Relaxed structures from a DFT study of a neutral Te atom on P's site in clean InP(110)

They can include metastable forms and reference structures, such as a clean host or a free molecule. Learned potentials proposed many of the starting structures, and made any amorphous part.

A slab (H12In54P53Te, net moment 1 μB), relaxed in r2SCAN+rVV10 with the first 24 atoms held:
120
Lattice="12.4857 0 0 0 11.7716 0 0 0 30" pbc="T T F"
H 0 1.01 6
H 4.162 1.01 6
H 8.324 1.01 6
H 0 6.896 6
H 4.162 6.896 6
H 8.324 6.896 6
H 2.081 3.589 6.261
H 6.243 3.589 6.261
H 10.405 3.589 6.261
H 2.081 9.475 6.261
H 6.243 9.475 6.261
H 10.405 9.475 6.261
In 0 0 7.429
In 4.162 0 7.429
In 8.324 0 7.429
P 2.081 4.414 7.429
P 6.243 4.414 7.429
P 10.405 4.414 7.429
In 0 5.886 7.429
In 4.162 5.886 7.429
In 8.324 5.886 7.429
P 2.081 10.3 7.429
P 6.243 10.3 7.429
P 10.405 10.3 7.429
P 0 1.382 9.541
P 4.162 1.382 9.542
P 8.324 1.382 9.541
In 2.081 2.854 9.465
In 6.243 2.854 9.465
In 10.405 2.854 9.465
P 0 7.268 9.541
P 4.162 7.268 9.541
P 8.324 7.267 9.542
In 2.081 8.74 9.465
In 6.243 8.74 9.464
In 10.404 8.739 9.464
P 2.081 4.316 11.564
P 6.242 4.316 11.564
P 10.405 4.317 11.565
In 0 5.788 11.606
In 4.162 5.788 11.606
In 8.323 5.787 11.607
P 2.081 10.202 11.565
P 6.243 10.203 11.563
P 10.404 10.202 11.563
In 0 11.673 11.606
In 4.162 11.673 11.606
In 8.324 11.674 11.605
P 0 1.38 13.674
P 4.162 1.38 13.675
P 8.324 1.381 13.673
In 2.081 2.851 13.655
In 6.242 2.851 13.656
In 10.405 2.851 13.656
P 0.001 7.267 13.673
P 4.162 7.266 13.673
P 8.323 7.265 13.676
In 2.082 8.738 13.657
In 6.242 8.737 13.654
In 10.404 8.736 13.653
P 2.082 4.318 15.745
P 6.24 4.316 15.747
P 10.406 4.318 15.746
In 0.001 5.79 15.744
In 4.163 5.793 15.749
In 8.322 5.785 15.748
P 6.243 10.203 15.743
P 10.404 10.203 15.743
In 0.001 11.674 15.745
In 4.162 11.674 15.747
In 8.323 11.675 15.744
P 2.081 10.202 15.75
P -0.001 1.382 17.818
P 4.162 1.383 17.821
P 8.325 1.389 17.811
In 2.081 2.854 17.836
In 6.243 2.858 17.846
In 10.406 2.858 17.842
P 0.001 7.275 17.814
P 4.161 7.261 17.825
P 8.321 7.265 17.819
In 2.09 8.741 17.849
In 6.238 8.737 17.836
In 10.399 8.739 17.835
P 2.083 4.325 19.928
P 6.246 4.306 19.942
P 10.399 4.305 19.945
In 4.18 5.797 19.914
In 8.319 5.796 19.89
In 12.473 5.788 19.869
P 6.255 10.192 19.926
P 10.392 10.19 19.929
In 4.172 11.665 19.877
In 8.321 11.691 19.879
In 12.48 11.658 19.871
P 2.083 10.187 19.951
P 0.011 7.311 21.941
P 4.189 1.377 21.978
P 8.287 1.405 21.97
P 12.468 1.373 21.965
In 2.093 2.793 21.969
P 4.178 7.237 21.999
P 8.317 7.265 21.994
In 10.384 2.846 22.078
In 6.213 2.939 22.126
In 2.142 8.743 22.102
In 6.221 8.747 22.062
In 10.385 8.758 22.075
In 12.277 5.485 23.616
In 0.005 11.255 23.635
In 8.317 11.28 23.626
In 8.293 5.368 23.665
In 4.17 11.261 23.655
In 4.449 5.941 24.226
P 10.362 4.11 24.322
P 2.085 10.032 24.319
P 6.252 10.02 24.296
P 10.399 10.037 24.295
P 6.264 4.129 24.366
Te 2.098 4.17 24.446

A slab (H12In54P53Te, net moment 1 μB), relaxed in r2SCAN+rVV10 with the first 24 atoms held:
120
Lattice="12.4857 0 0 0 11.7716 0 0 0 30" pbc="T T F"
H 0 1.01 6
H 4.162 1.01 6
H 8.324 1.01 6
H 0 6.896 6
H 4.162 6.896 6
H 8.324 6.896 6
H 2.081 3.589 6.261
H 6.243 3.589 6.261
H 10.405 3.589 6.261
H 2.081 9.475 6.261
H 6.243 9.475 6.261
H 10.405 9.475 6.261
In 0 0 7.429
In 4.162 0 7.429
In 8.324 0 7.429
P 2.081 4.414 7.429
P 6.243 4.414 7.429
P 10.405 4.414 7.429
In 0 5.886 7.429
In 4.162 5.886 7.429
In 8.324 5.886 7.429
P 2.081 10.3 7.429
P 6.243 10.3 7.429
P 10.405 10.3 7.429
P -0.001 1.382 9.541
P 4.162 1.382 9.542
P 8.324 1.382 9.541
In 2.081 2.854 9.465
In 6.243 2.854 9.465
In 10.405 2.855 9.466
P 0 7.267 9.542
P 4.162 7.269 9.539
P 8.324 7.267 9.542
In 2.08 8.741 9.466
In 6.243 8.741 9.466
In 10.405 8.74 9.465
P 2.081 4.316 11.565
P 6.243 4.316 11.565
P 10.405 4.318 11.564
In 0.001 5.788 11.608
In 4.162 5.787 11.6
In 8.323 5.788 11.608
P 2.081 10.204 11.565
P 6.243 10.204 11.565
P 10.405 10.201 11.566
In -0.001 11.673 11.605
In 4.162 11.675 11.607
In 8.325 11.673 11.605
P -0.001 1.381 13.671
P 4.162 1.381 13.676
P 8.325 1.381 13.671
In 2.08 2.852 13.658
In 6.243 2.852 13.658
In 10.405 2.853 13.657
P 0.003 7.265 13.678
P 4.162 7.269 13.664
P 8.321 7.265 13.678
In 2.08 8.739 13.657
In 6.243 8.739 13.657
In 10.405 8.731 13.656
P 10.405 4.323 15.745
In 4.162 5.788 15.728
P 2.081 10.206 15.749
P 6.243 10.205 15.749
P 10.405 10.196 15.746
In 4.162 11.677 15.75
In 8.33 11.672 15.739
In 12.48 11.672 15.739
P 2.08 4.315 15.752
P 6.243 4.315 15.752
In 0.002 5.79 15.752
In 8.322 5.79 15.752
P 4.162 1.39 17.819
P 8.343 1.378 17.808
P 12.466 1.378 17.808
In 2.061 2.84 17.844
In 6.262 2.84 17.844
In 10.405 2.878 17.85
P 4.162 7.28 17.794
P 8.327 7.272 17.825
P 12.483 7.272 17.825
In 2.071 8.742 17.843
In 6.252 8.742 17.844
In 10.405 8.748 17.852
In 4.162 5.666 19.738
P 2.049 4.288 19.942
P 6.274 4.288 19.942
P 10.405 4.327 19.947
In 8.329 5.815 19.904
In 12.481 5.815 19.904
P 2.074 10.215 19.926
P 6.25 10.215 19.926
In 4.162 11.697 19.892
In 8.348 11.686 19.881
In 12.462 11.685 19.881
P 10.405 10.168 19.966
P 0.008 1.426 21.941
P 8.315 1.426 21.941
P 4.162 1.414 21.969
P 8.335 7.256 22.034
P 12.475 7.256 22.034
In 2.105 2.91 22.136
In 6.219 2.91 22.136
In 10.405 2.881 22.092
In 10.405 8.748 22.142
In 1.94 8.883 22.114
In 6.384 8.883 22.114
Te 4.162 7.14 22.155
In 0.023 5.35 23.722
In 8.3 5.35 23.722
In 4.162 11.32 23.658
In 8.349 11.369 23.659
In 12.46 11.369 23.659
P 10.405 4.133 24.321
P 2.056 10.119 24.338
P 6.268 10.119 24.338
P 10.405 10.092 24.331
P 1.995 3.998 24.411
P 6.329 3.998 24.411
In 4.162 5.391 24.592

A slab (H12In54P53Te, net moment 1 μB), relaxed in r2SCAN+rVV10 with the first 24 atoms held:
120
Lattice="12.4857 0 0 0 11.7716 0 0 0 30" pbc="T T F"
H 0 1.01 6
H 4.162 1.01 6
H 8.324 1.01 6
H 0 6.896 6
H 4.162 6.896 6
H 8.324 6.896 6
H 2.081 3.589 6.261
H 6.243 3.589 6.261
H 10.405 3.589 6.261
H 2.081 9.475 6.261
H 6.243 9.475 6.261
H 10.405 9.475 6.261
In 0 0 7.429
In 4.162 0 7.429
In 8.324 0 7.429
P 2.081 4.414 7.429
P 6.243 4.414 7.429
P 10.405 4.414 7.429
In 0 5.886 7.429
In 4.162 5.886 7.429
In 8.324 5.886 7.429
P 2.081 10.3 7.429
P 6.243 10.3 7.429
P 10.405 10.3 7.429
P 0 1.379 9.543
P 4.162 1.379 9.543
P 8.323 1.381 9.542
In 2.081 2.85 9.459
In 6.242 2.854 9.465
In 10.405 2.853 9.465
P 0 7.271 9.539
P 4.162 7.269 9.542
P 8.324 7.266 9.543
In 2.081 8.742 9.467
In 6.244 8.74 9.465
In 10.403 8.741 9.465
P 2.081 4.322 11.548
P 6.24 4.318 11.563
P 10.407 4.315 11.563
In 4.163 5.792 11.608
In 8.325 5.783 11.607
In 12.484 5.791 11.602
P 2.081 10.201 11.569
P 6.244 10.2 11.566
P 10.403 10.202 11.565
In -0.001 11.672 11.611
In 4.163 11.672 11.609
In 8.323 11.674 11.608
In 2.081 2.849 13.627
P 0 1.379 13.681
P 4.163 1.38 13.678
P 8.322 1.389 13.671
In 6.241 2.857 13.657
In 10.406 2.854 13.658
P 4.162 7.264 13.683
P 8.325 7.255 13.678
P 12.484 7.264 13.672
In 2.08 8.735 13.663
In 6.249 8.73 13.655
In 10.399 8.731 13.654
P 2.08 4.333 15.709
In 12.467 5.793 15.749
P 6.262 10.2 15.739
P 10.384 10.203 15.738
In 4.178 11.653 15.739
In 8.322 11.698 15.75
In 12.47 11.652 15.743
P 6.25 4.318 15.754
P 10.398 4.314 15.754
In 4.178 5.791 15.761
In 8.327 5.803 15.769
P 2.082 10.202 15.752
In 2.082 2.712 17.654
P 4.198 1.344 17.824
P 12.451 1.346 17.827
P 8.321 1.381 17.836
P 4.173 7.305 17.811
P 8.328 7.273 17.847
P 12.472 7.302 17.794
In 6.249 2.867 17.856
In 10.396 2.866 17.86
In 2.073 8.762 17.868
In 6.264 8.773 17.857
In 10.392 8.78 17.858
In 8.325 5.79 19.922
In 4.367 5.948 19.929
In 12.264 5.974 19.941
In 0.008 11.678 19.934
In 4.155 11.665 19.925
In 8.323 11.683 19.918
Te 2.069 4.272 20.018
P 6.267 4.281 19.976
P 10.382 4.286 19.973
P 2.078 10.186 19.973
P 6.245 10.187 19.975
P 10.405 10.197 19.978
P 4.167 1.362 22.028
P 8.353 1.411 21.988
P 8.332 7.261 22.016
P 12.457 1.367 22.052
P 12.465 7.242 22.091
P 4.164 7.295 22.063
In 2.035 8.73 22.12
In 10.417 8.743 22.141
In 6.266 8.75 22.145
In 6.249 2.845 22.157
In 10.435 2.939 22.2
In 2.058 2.722 22.531
In 4.147 5.357 23.717
In 8.347 5.367 23.709
In 4.182 11.226 23.684
In 12.453 11.225 23.71
In 8.328 11.302 23.664
In 12.448 5.726 24.229
P 6.246 4.149 24.345
P 2.079 10.017 24.339
P 10.403 4.156 24.399
P 6.275 10.03 24.359
P 10.365 10.017 24.366
P 2.072 4.233 24.508

A slab (H12In54P53Te, net moment 1 μB), relaxed in r2SCAN+rVV10 with the first 24 atoms held:
120
Lattice="12.4857 0 0 0 11.7716 0 0 0 30" pbc="T T F"
H 0 1.01 6
H 4.162 1.01 6
H 8.324 1.01 6
H 0 6.896 6
H 4.162 6.896 6
H 8.324 6.896 6
H 2.081 3.589 6.261
H 6.243 3.589 6.261
H 10.405 3.589 6.261
H 2.081 9.475 6.261
H 6.243 9.475 6.261
H 10.405 9.475 6.261
In 0 0 7.429
In 4.162 0 7.429
In 8.324 0 7.429
P 2.081 4.414 7.429
P 6.243 4.414 7.429
P 10.405 4.414 7.429
In 0 5.886 7.429
In 4.162 5.886 7.429
In 8.324 5.886 7.429
P 2.081 10.3 7.429
P 6.243 10.3 7.429
P 10.405 10.3 7.429
P -0.001 1.38 9.543
P 4.162 1.379 9.545
P 8.325 1.38 9.543
In 2.08 2.853 9.466
In 6.244 2.853 9.466
In 10.405 2.855 9.467
P 0.002 7.267 9.542
P 4.162 7.277 9.529
P 8.322 7.267 9.542
In 2.078 8.744 9.468
In 6.246 8.744 9.468
In 10.405 8.736 9.464
P 2.08 4.314 11.568
P 6.243 4.314 11.568
P 10.405 4.326 11.562
In 0.002 5.791 11.609
In 4.162 5.786 11.575
In 8.322 5.791 11.609
P 2.079 10.202 11.571
P 6.244 10.202 11.571
P 10.405 10.191 11.566
In 4.162 11.672 11.614
In 8.331 11.668 11.605
In 12.478 11.668 11.605
In 2.063 2.827 13.649
In 6.26 2.827 13.649
P 4.162 7.28 13.636
P 4.162 1.378 13.683
P 8.346 1.379 13.666
P 12.463 1.379 13.666
In 10.405 2.878 13.664
P 8.33 7.264 13.683
P 12.479 7.264 13.684
In 2.064 8.737 13.666
In 6.26 8.737 13.666
In 10.405 8.749 13.675
In 4.162 5.633 15.548
P 2.063 10.243 15.732
P 6.261 10.243 15.732
P 2.045 4.273 15.753
P 6.278 4.273 15.753
P 10.405 4.319 15.771
In 8.328 5.798 15.763
In 12.481 5.798 15.763
P 10.405 10.202 15.772
In 4.162 11.697 15.779
In 8.35 11.713 15.763
In 12.46 11.713 15.763
P 4.162 1.385 17.852
P 8.33 1.388 17.853
P 12.479 1.388 17.852
In 2.082 2.853 17.9
In 6.242 2.853 17.9
In 10.404 2.875 17.895
Te 4.162 7.248 17.864
P 8.347 7.248 17.855
P 12.463 7.248 17.855
In 10.405 8.744 17.886
In 1.871 8.918 17.886
In 6.453 8.918 17.886
In 4.162 11.703 19.942
P 2.044 4.261 20.015
P 6.28 4.261 20.016
P 10.405 4.309 19.991
In -0.001 5.796 19.964
In 8.324 5.796 19.964
P 2.066 10.229 20.023
P 6.257 10.229 20.023
P 10.405 10.181 19.979
In 8.349 11.706 19.953
In 12.461 11.707 19.953
In 4.162 5.622 20.249
P 4.162 1.408 22.027
P 8.326 1.4 22.032
P 12.484 1.4 22.032
P 0.004 7.263 22.046
P 8.32 7.263 22.046
In 10.405 8.732 22.143
In 2.085 2.89 22.233
In 6.239 2.889 22.233
In 10.405 2.871 22.171
P 4.162 7.234 22.152
In 2.1 8.715 22.155
In 6.223 8.715 22.154
In 0.027 5.358 23.738
In 8.296 5.357 23.738
In 4.162 11.273 23.684
In 8.331 11.264 23.68
In 12.478 11.264 23.68
In 4.161 5.69 24.283
P 2.079 10.04 24.346
P 6.245 10.04 24.346
P 2.086 4.149 24.411
P 6.238 4.149 24.412
P 10.404 4.161 24.369
P 10.405 10.02 24.353

A slab (H12In54P53Te, net moment 0.9 μB), relaxed in r2SCAN+rVV10 with the first 24 atoms held:
120
Lattice="12.4857 0 0 0 11.7716 0 0 0 30" pbc="T T F"
H 0 1.01 6
H 4.162 1.01 6
H 8.324 1.01 6
H 0 6.896 6
H 4.162 6.896 6
H 8.324 6.896 6
H 2.081 3.589 6.261
H 6.243 3.589 6.261
H 10.405 3.589 6.261
H 2.081 9.475 6.261
H 6.243 9.475 6.261
H 10.405 9.475 6.261
In 0 0 7.429
In 4.162 0 7.429
In 8.324 0 7.429
P 2.081 4.414 7.429
P 6.243 4.414 7.429
P 10.405 4.414 7.429
In 0 5.886 7.429
In 4.162 5.886 7.429
In 8.324 5.886 7.429
P 2.081 10.3 7.429
P 6.243 10.3 7.429
P 10.405 10.3 7.429
P 4.162 1.382 9.544
P 8.34 1.38 9.539
P 12.469 1.38 9.539
In 2.066 2.836 9.456
In 6.258 2.836 9.456
In 10.405 2.871 9.474
P 4.162 7.29 9.526
P 8.33 7.265 9.547
P 12.48 7.265 9.547
In 2.061 8.746 9.473
In 6.263 8.746 9.473
In 10.405 8.752 9.477
In 4.162 5.627 11.418
P 2.042 4.274 11.575
P 6.282 4.274 11.575
P 10.405 4.315 11.585
In 8.332 5.797 11.62
In 12.477 5.797 11.621
P 2.066 10.241 11.553
P 6.258 10.241 11.553
P 10.405 10.199 11.586
In 4.162 11.698 11.632
In 8.349 11.706 11.625
In 12.461 11.706 11.625
P 4.162 1.377 13.71
P 8.335 1.379 13.714
P 12.474 1.379 13.714
In 2.076 2.838 13.704
In 6.248 2.838 13.704
In 10.405 2.872 13.705
P 8.356 7.242 13.712
P 12.454 7.242 13.712
Te 4.162 7.255 13.735
In 10.405 8.753 13.703
In 1.85 8.918 13.702
In 6.474 8.918 13.702
P 2.039 4.271 15.814
P 6.284 4.271 15.814
P 10.405 4.315 15.805
In 8.331 5.796 15.827
In 12.478 5.796 15.827
P 2.066 10.241 15.833
P 6.257 10.241 15.833
P 10.405 10.201 15.8
In 4.162 11.697 15.811
In 8.348 11.707 15.825
In 12.462 11.707 15.825
In 4.162 5.6 16.08
P 4.162 1.384 17.884
P 8.342 1.38 17.902
P 12.467 1.38 17.902
In 2.066 2.835 17.949
In 6.258 2.835 17.949
In 10.405 2.875 17.933
P 4.162 7.288 17.939
P 8.326 7.269 17.883
P 12.483 7.27 17.883
In 2.067 8.749 17.931
In 6.256 8.749 17.931
In 10.405 8.749 17.919
P 2.077 4.304 20.018
P 6.247 4.304 20.018
P 10.405 4.314 20.016
In 0.001 5.788 19.969
In 4.162 5.78 20.005
In 8.323 5.788 19.969
P 2.076 10.187 20.02
P 6.247 10.187 20.02
P 10.405 10.175 20.015
In 4.162 11.661 19.956
In 8.333 11.66 19.974
In 12.477 11.66 19.974
P 4.162 1.389 22.027
P 8.327 1.39 22.038
P 12.482 1.389 22.038
P 0.002 7.273 22.045
P 8.322 7.273 22.045
P 4.162 7.28 22.07
In 2.078 2.864 22.18
In 6.246 2.865 22.181
In 10.405 2.872 22.179
In 10.405 8.749 22.187
In 2.077 8.759 22.19
In 6.247 8.759 22.19
In 0 5.354 23.684
In 4.161 5.369 23.717
In 8.323 5.353 23.684
In 4.162 11.279 23.708
In 8.326 11.252 23.688
In 12.483 11.251 23.688
P 2.084 4.145 24.389
P 6.24 4.144 24.387
P 10.405 4.149 24.394
P 10.405 10.039 24.394
P 2.087 10.054 24.391
P 6.237 10.054 24.391

A slab (H12In54P53Te, net moment 1 μB), relaxed in r2SCAN+rVV10 with the first 24 atoms held:
120
Lattice="12.4857 0 0 0 11.7716 0 0 0 30" pbc="T T F"
H 0 1.01 6
H 4.162 1.01 6
H 8.324 1.01 6
H 0 6.896 6
H 4.162 6.896 6
H 8.324 6.896 6
H 2.081 3.589 6.261
H 6.243 3.589 6.261
H 10.405 3.589 6.261
H 2.081 9.475 6.261
H 6.243 9.475 6.261
H 10.405 9.475 6.261
In 0 0 7.429
In 4.162 0 7.429
In 8.324 0 7.429
P 2.081 4.414 7.429
P 6.243 4.414 7.429
P 10.405 4.414 7.429
In 0 5.886 7.429
In 4.162 5.886 7.429
In 8.324 5.886 7.429
P 2.081 10.3 7.429
P 6.243 10.3 7.429
P 10.405 10.3 7.429
P 4.162 1.38 9.545
P 8.343 1.382 9.536
P 12.466 1.382 9.536
In 2.064 2.834 9.456
In 6.259 2.834 9.456
In 10.404 2.876 9.477
P 4.162 7.292 9.522
P 8.331 7.266 9.546
P 12.478 7.266 9.546
In 2.059 8.747 9.474
In 6.265 8.746 9.474
In 10.404 8.755 9.479
In 4.162 5.626 11.411
P 2.041 4.274 11.57
P 6.282 4.274 11.57
P 10.404 4.32 11.588
In 8.331 5.803 11.621
In 12.478 5.803 11.621
P 2.063 10.245 11.551
P 6.261 10.245 11.551
P 10.405 10.201 11.589
In 4.162 11.699 11.635
In 8.351 11.713 11.625
In 12.459 11.713 11.624
P 4.162 1.381 13.707
P 8.333 1.385 13.711
P 12.476 1.384 13.71
In 2.079 2.844 13.709
In 6.244 2.844 13.709
In 10.405 2.873 13.709
P 8.352 7.244 13.714
P 12.457 7.244 13.714
Te 4.162 7.261 13.717
In 10.405 8.751 13.707
In 1.855 8.92 13.704
In 6.469 8.921 13.704
P 2.045 4.272 15.816
P 6.279 4.272 15.816
P 10.405 4.321 15.798
In 8.327 5.797 15.836
In 12.483 5.797 15.836
P 2.063 10.246 15.831
P 6.261 10.245 15.832
P 10.405 10.203 15.794
In 4.162 11.701 15.81
In 8.35 11.715 15.829
In 12.459 11.715 15.829
In 4.162 5.624 16.064
P 4.162 1.385 17.881
P 8.347 1.386 17.899
P 12.462 1.386 17.899
In 10.405 2.886 17.941
P 4.162 7.281 17.939
P 8.325 7.271 17.886
P 12.484 7.27 17.886
In 2.073 8.744 17.935
In 6.251 8.744 17.935
In 10.405 8.747 17.92
In 2.063 2.837 17.963
In 6.26 2.837 17.963
P 2.085 4.315 20.016
P 6.239 4.315 20.016
P 10.405 4.323 20.021
In 0.006 5.797 19.983
In 8.318 5.797 19.983
P 2.081 10.191 20.012
P 6.243 10.191 20.012
P 10.405 10.169 20.01
In 4.162 11.677 19.967
In 8.333 11.664 19.973
In 12.477 11.664 19.973
In 4.162 5.804 20.057
P 0.02 1.408 22.021
P 4.162 1.413 22.028
P 8.304 1.408 22.021
P 4.162 7.227 22.13
P 0.012 7.268 22.067
P 8.312 7.267 22.067
In 10.405 2.849 22.177
In 2.105 2.919 22.217
In 6.22 2.919 22.216
In 2.116 8.723 22.177
In 6.208 8.724 22.177
In 10.405 8.722 22.178
In 0.027 5.35 23.745
In 8.297 5.35 23.745
In 0.002 11.284 23.685
In 4.162 11.29 23.701
In 8.322 11.284 23.686
In 4.162 5.68 24.237
P 2.09 4.146 24.416
P 6.233 4.146 24.415
P 10.405 4.146 24.371
P 2.08 10.055 24.365
P 6.244 10.055 24.365
P 10.405 10.053 24.361
